MnNi2Al5 (I4/mmm) / DFT-r2SCAN / net moment 0.33 μB/atom